Simulation summary

r2SCAN+rVV10 gives the reaction O-H* + GaCl3 → O-GaCl2* + HCl at a full inhibitor layer of (dimethylamino)trimethylsilane (bound by SiMe3(NMe2) + H* → SiC3H9* + C2H7N; 2.5 per nm²), less one molecule per cell, on amorphous HfO2 with 6.7 OH per nm² (1.19 nm² cell) (remark: not checked against measurements; from a constrained structure, not a true saddle; one patch of a glass that a learned potential made; the true top may be higher) a ΔE‡ relative to the separated reactants of -1.44 eV and an inhibitor-induced shift in transition-state energy (inhibited minus uninhibited surface, each at its best site) of -0.22 eV.
optB88-vdW//r2SCAN+rVV10 predicts that the reaction Mo(CO)6 → Mo(CO)5* + CO* at a full inhibitor layer of butanethiol (bound by BuSH → C4H9S* + ½ H2; 5.6 per nm²) on bare TiN(100) (1.78 nm² cell) (remark: not checked against measurements; from a constrained structure, not a true saddle; the reference layer relaxed to a lower form) has a ΔE‡ relative to the separated reactants of 4.73 eV and an inhibitor-induced shift in transition-state energy (inhibited minus uninhibited surface, each at its best site) of 5.55 eV.
rev-vdW-DF2//r2SCAN+rVV10 gives the reaction Hf(NEtMe)4 → Hf(NEtMe)3* + NEtMe* (Hf(NEtMe)4 = tetrakis(ethylmethylamido)hafnium) at a full inhibitor layer of aniline (bound by aniline → C6H6N* + ½ H2; 2.7 per nm²) on bare W(110) (1.48 nm² cell) (remark: not checked against measurements; from a constrained structure, not a true saddle; the inhibitors move aside, over an unknown barrier) a ΔE‡ relative to the separated reactants of 2.67 eV, a transition-state energy relative to the adsorbed state of 3.55 eV and an inhibitor-induced shift in transition-state energy (inhibited minus uninhibited surface, each at its best site) of 5.37 eV.
HSE06-D3(BJ)//r2SCAN+rVV10 predicts that the reaction [C6H5O]* + MoCl5 → Cl* + [C6H5O]MoCl4 at a full inhibitor layer of phenol (bound by phenol + OH* → C6H5O* + H2O; 4.1 per nm²), less one molecule per cell, on amorphous SiO2 with 4.1 OH/nm² (1.45 nm² surface unit cell) (remark: not checked against measurements; an unconfirmed saddle; one patch of a glass that a learned potential made; the slab has a lower form) has a ΔE‡ relative to the separated reactants of 0.86 eV and a transition-state energy relative to the adsorbed state of 1.67 eV.
optB88-vdW//r2SCAN+rVV10 gives the reaction HfCp2Me2 → HfC11H13* + CH3* (HfCp2Me2 = bis(cyclopentadienyl)dimethylhafnium) at a full inhibitor layer of aniline (bound by aniline → C6H6N* + ½ H2; 5.4 per nm²) on clean Cu(111) (1.48 nm² surface unit cell) (remark: not checked against measurements; a surface atom is drawn up, over an unknown barrier; the top may be a constrained point on the way into the layer) a ΔE‡ relative to the separated reactants of 3.47 eV and an inhibitor-induced shift in transition-state energy (inhibited minus uninhibited surface, each at its best site) of 3.51 eV.
r2SCAN+rVV10 gives the reaction [C4H11O3Si]H* + HfCl4 → [C4H11O3Si]HfCl3* + HCl at a full inhibitor layer of butyltrihydroxysilane (bound by Si(nBu)(OH)3 → SiC4H11O3* + ½ H2; 5.1 per nm²) on bare Ru(0001) (1.57 nm² cell) (remark: not checked against measurements) a ΔE‡ relative to the separated reactants of 0.93 eV, a transition-state energy relative to the adsorbed state of 1.30 eV, a ΔE, separated reactants → adsorbed products of 0.88 eV and a net reaction energy with reactants and products at infinite separation of 0.83 eV.